DFT results

Q: What does PBE+D3(BJ) give for HfSeS (P3m1) (3 + 3 superlattice)?
A: The crystal density is 7.013 g/cm^3, the mean nearest-neighbour distance is 2.598 angstrom, the a-axis lattice constant is 3.661 angstrom, the c-axis length is 17.72 angstrom, the mean nearest-neighbour (NN) distance of selenium for a coordination number of 3 is 2.662 angstrom and the mean nearest-neighbour (NN) distance of sulfur for a coordination number of 3 is 2.548 angstrom.

Task: estimate the PBE result for chalcopyrite AgAlSe<sub>2</sub>.
Answer: crystal density 4.811 g/cm^3, mean nearest-neighbour distance 2.488 angstrom, a-axis lattice constant 6.028 angstrom, c-axis length 11.12 angstrom and mean nearest-neighbour (NN) distance of silver for a coordination number of 4 2.676 angstrom
Experimentally, AgAlSe2 (I-42d) has a density of 5.07 g/cm³ (chalcopyrite, X-ray) and a = 5.968, c = 10.77 Å (chalcopyrite, 298 K).

Q: What does r2SCAN give for Pd<sub>2</sub>Cu<sub>2</sub>InSnBi<sub>2</sub> (P3m1) (1 + 1 superlattice)?
A: The crystal density is 9.953 g/cm^3, the mean nearest-neighbour distance is 2.689 angstrom, the a-axis lattice constant is 4.216 angstrom, the c-axis length is 10.74 angstrom, the mean nearest-neighbour (NN) distance of tin for a coordination number of 6 is 2.763 angstrom and the mean nearest-neighbour (NN) distance of indium for a coordination number of 6 is 2.764 angstrom.

Task: estimate the PBEsol result for Fe<sub>2</sub>Co<sub>2</sub>NiPt (P4mm) (1 + 1 superlattice).
Answer: crystal density 11.53 g/cm^3, mean nearest-neighbour distance 2.482 angstrom, a-axis lattice constant 2.575 angstrom, c-axis length 10.50 angstrom, mean nearest-neighbour (NN) distance of nickel for a coordination number of 12 2.501 angstrom and mean nearest-neighbour (NN) distance of platinum for a coordination number of 12 2.619 angstrom

Task: estimate the r2SCAN result for LaYH<sub>2</sub>O<sub>4</sub> (Pm) (1 + 1 superlattice).
Answer: crystal density 5.012 g/cm^3, mean nearest-neighbour distance 1.642 angstrom, a-axis lattice constant 4.372 angstrom, lattice parameter b 3.775 angstrom, c-axis length 6.209 angstrom and β (conventional cell) 108.2 deg

Q: What does r2SCAN give for NbWRe (Cmme) (2 + 2 superlattice)?
A: The crystal density is 15.90 g/cm^3, the mean nearest-neighbour distance is 2.715 angstrom, the a-axis lattice constant is 4.510 angstrom, the lattice parameter b is 13.49 angstrom, the c-axis length is 6.357 angstrom and the mean nearest-neighbour (NN) distance of tungsten for a coordination number of 8 is 2.755 angstrom.

Q: What does PBE give for PdNiSiGe (Pm) (1 + 1 superlattice)?
A: The crystal density is 7.629 g/cm^3, the mean nearest-neighbour distance is 2.397 angstrom, the a-axis lattice constant is 5.521 angstrom, the lattice parameter b is 3.484 angstrom, the c-axis length is 6.016 angstrom and the β (conventional cell) is 90.28 deg.

Task: estimate the PBEsol result for ScGaAl<sub>2</sub>O<sub>6</sub> (Cm) (1 + 1 superlattice).
Answer: crystal density 4.163 g/cm^3, mean nearest-neighbour distance 1.840 angstrom, a-axis lattice constant 12.27 angstrom, lattice parameter b 3.048 angstrom, c-axis length 5.796 angstrom and β (conventional cell) 103.1 deg

Q: What does PBEsol give for FeNiB2 (Amm2)?
A: The crystal density is 7.284 g/cm^3, the mean nearest-neighbour distance is 1.951 angstrom, the a-axis lattice constant is 2.991 angstrom, the lattice parameter b is 2.854 angstrom, the c-axis length is 7.271 angstrom and the mean nearest-neighbour (NN) distance of nickel for a coordination number of 7 is 2.120 angstrom.

Task: estimate the PBE result for Cs<sub>2</sub>Sn<sub>2</sub>IBrCl<sub>4</sub> (P4/mmm) (2 + 2 superlattice).
Answer: crystal density 3.614 g/cm^3, mean nearest-neighbour distance 3.082 angstrom, a-axis lattice constant 5.630 angstrom, c-axis length 24.69 angstrom, mean nearest-neighbour (NN) distance of bromine for a coordination number of 2 2.920 angstrom and mean nearest-neighbour (NN) distance of iodine for a coordination number of 2 3.253 angstrom

Q: What does PBE give for Li<sub>2</sub>MgAg (P4/mmm) (1 + 1 superlattice)?
A: The crystal density is 3.377 g/cm^3, the mean nearest-neighbour distance is 2.900 angstrom, the a-axis lattice constant is 4.101 angstrom, the c-axis length is 4.270 angstrom, the mean nearest-neighbour (NN) distance of magnesium for a coordination number of 8 is 2.930 angstrom and the mean nearest-neighbour (NN) distance of silver for a coordination number of 8 is 2.930 angstrom.

Task: estimate the PBEsol result for trigonal Zn2Hg2TeSSe2 (P3m1) (3/3 superlattice).
Answer: crystal density 6.774 g/cm^3, mean nearest-neighbour distance 2.493 angstrom, a-axis lattice constant 4.173 angstrom, c-axis length 41.43 angstrom, mean nearest-neighbour (NN) distance of sulfur for a coordination number of 4 2.495 angstrom and mean nearest-neighbour (NN) distance of tellurium for a coordination number of 4 2.725 angstrom

Task: estimate the PBEsol result for Ca<sub>4</sub>AsPO (I4mm) (3 + 3 superlattice).
Answer: crystal density 3.087 g/cm^3, mean nearest-neighbour distance 2.530 angstrom, a-axis lattice constant 4.483 angstrom, c-axis length 45.32 angstrom, mean nearest-neighbour (NN) distance of phosphorus for a coordination number of 9 3.087 angstrom and mean nearest-neighbour (NN) distance of arsenic for a coordination number of 9 3.120 angstrom

Task: estimate the PBEsol result for TaNbCN (P-6m2) (4 + 4 superlattice).
Answer: crystal density 11.35 g/cm^3, mean nearest-neighbour distance 2.219 angstrom, a-axis lattice constant 2.978 angstrom, c-axis length 22.86 angstrom, mean nearest-neighbour (NN) distance of nitrogen for a coordination number of 6 2.235 angstrom and mean nearest-neighbour (NN) distance of carbon for a coordination number of 6 2.236 angstrom

Q: What does r2SCAN give for RbCuS<sub>2</sub> (Cmcm)?
A: The crystal density is 2.769 g/cm^3, the mean nearest-neighbour distance is 2.491 angstrom, the a-axis lattice constant is 5.779 angstrom, the lattice parameter b is 13.35 angstrom, the c-axis length is 6.630 angstrom and the mean nearest-neighbour (NN) distance of rubidium for a coordination number of 8 is 3.486 angstrom.

Task: estimate the r2SCAN result for La6LuSc (Pmm2) (1 + 1 superlattice).
Answer: crystal density 6.234 g/cm^3, mean nearest-neighbour distance 3.534 angstrom, a-axis lattice constant 3.745 angstrom, lattice parameter b 11.79 angstrom, c-axis length 6.354 angstrom and mean nearest-neighbour (NN) distance of scandium for a coordination number of 12 3.635 angstrom

Q: What does PBE give for CoNiSSe (P-6m2) (4 + 4 superlattice)?
A: The crystal density is 6.767 g/cm^3, the mean nearest-neighbour distance is 2.394 angstrom, the a-axis lattice constant is 3.519 angstrom, the c-axis length is 20.93 angstrom, the mean nearest-neighbour (NN) distance of nickel for a coordination number of 8 is 2.488 angstrom and the mean nearest-neighbour (NN) distance of cobalt for a coordination number of 8 is 2.446 angstrom.

Task: estimate the PBEsol result for AgAlSeS (I2<sub>1</sub>2<sub>1</sub>2<sub>1</sub>) (1 + 1 superlattice).
Answer: crystal density 4.584 g/cm^3, mean nearest-neighbour distance 2.361 angstrom, a-axis lattice constant 5.683 angstrom, lattice parameter b 5.841 angstrom, c-axis length 10.73 angstrom and mean nearest-neighbour (NN) distance of sulfur for a coordination number of 4 2.390 angstrom

Q: What does PBE give for NbW (Pm-3m) (1 + 1 superlattice)?
A: The crystal density is 13.50 g/cm^3, the mean nearest-neighbour distance is 2.807 angstrom, the a-axis lattice constant is 3.241 angstrom, the mean nearest-neighbour (NN) distance of tungsten for a coordination number of 8 is 2.807 angstrom and the mean nearest-neighbour (NN) distance of niobium for a coordination number of 8 is 2.807 angstrom.

Task: estimate the PBEsol result for Fe4MnPtPd2 (Pmmm) (2 + 2 superlattice).
Answer: crystal density 11.15 g/cm^3, mean nearest-neighbour distance 2.562 angstrom, a-axis lattice constant 2.656 angstrom, lattice parameter b 3.619 angstrom, c-axis length 21.25 angstrom and mean nearest-neighbour (NN) distance of platinum for a coordination number of 12 2.647 angstrom

Q: What does PBEsol give for ScInGa<sub>2</sub>O<sub>6</sub> (R3) (2 + 2 superlattice)?
A: The crystal density is 6.053 g/cm^3, the mean nearest-neighbour distance is 1.970 angstrom, the a-axis lattice constant is 5.222 angstrom, the c-axis length is 27.55 angstrom, the mean nearest-neighbour (NN) distance of indium for a coordination number of 6 is 2.176 angstrom and the mean nearest-neighbour (NN) distance of scandium for a coordination number of 6 is 2.123 angstrom.

Q: What does PBE give for ZrTiSi<sub>2</sub>N<sub>4</sub>O<sub>2</sub> (P1) (2 + 2 superlattice)?
A: The crystal density is 3.130 g/cm^3, the mean nearest-neighbour distance is 1.735 angstrom, the a-axis lattice constant is 5.724 angstrom, the lattice parameter b is 5.725 angstrom, the c-axis length is 10.55 angstrom and the mean nearest-neighbour (NN) distance of zirconium for a coordination number of 5 is 2.165 angstrom.

Task: estimate the r2SCAN result for CuAgIn5Sn (P4mm) (2 + 2 superlattice).
Answer: crystal density 7.897 g/cm^3, mean nearest-neighbour distance 2.992 angstrom, a-axis lattice constant 3.182 angstrom, c-axis length 35.89 angstrom, mean nearest-neighbour (NN) distance of copper for a coordination number of 12 2.950 angstrom and mean nearest-neighbour (NN) distance of silver for a coordination number of 12 3.080 angstrom

Task: estimate the PBE+D3(BJ) result for SnPtSSeTe<sub>2</sub> (P3m1) (2 + 2 superlattice).
Answer: crystal density 7.895 g/cm^3, mean nearest-neighbour distance 2.683 angstrom, a-axis lattice constant 3.919 angstrom, c-axis length 21.51 angstrom, mean nearest-neighbour (NN) distance of platinum for a coordination number of 6 2.596 angstrom and mean nearest-neighbour (NN) distance of tin for a coordination number of 6 2.826 angstrom